DFT results

* amorphous InZnO_x (In/Zn = 1/1), Zn atom (bonded to 4 O and 1 H; to 5 O without the defect; 1.82 Å from the defect) at an O vacancy holding one H (charge +1; as H on metal; the missing O was bonded to 1 In and 3 Zn; nearest metals Zn at 1.9 Å, Zn at 2.0 Å, Zn at 2.2 Å, In at 2.4 Å and Zn at 3.0 Å): HSE06 on r2SCAN geometries (remark: such values missed their lab check; a learned potential made the glass) quadrupole coupling C_Q of ⁶⁷Zn 12.1 MHz
* gas-phase reaction Hf(N(CH3)2)4 + cyclo[NHSiH2NHSiH2] → Hf(cyclo[NSiH2NHSiH2])(N(CH3)2)3 + HN(CH3)2, second reactant: a molecular model of a silazane ring of two Si; surface modeled: silicon nitride: ωB97X-D3(BJ) (remark: a structure keeps a stray imaginary mode) H-N distance (reacting bond in the second reactant) 1.00 Å, H-N Mayer bond order (reacting bond in the second reactant) 0.96